DFT results

* amorphous SiO<sub>2</sub> with 4.1 OH/nm², band of the Si-O stretch of OH bonded to Si (mixed with the bend of OH bonded to Si; Si-O stretch of O bonded to Hf and Si; the higher in wavenumber of 2 such; 2 modes per cell) at the reacting site before the step O-H* + (O)2Hf(C5H5)(NMe2)* → (O)3Hf(C5H5)* + HNMe2 (earlier: HfCp(NMe2)3 binds at O-H and loses NMe2 as HNMe2, then the grafted group loses NMe2 as HNMe2 to another O-H), cell covering 1.5 square nanometres: r²SCAN+rVV10 (remark: such values missed their lab check in r2SCAN+rVV10; one small patch, and a learned potential made the glass) harmonic band position averaged over modes with intensities as weights 982 cm⁻¹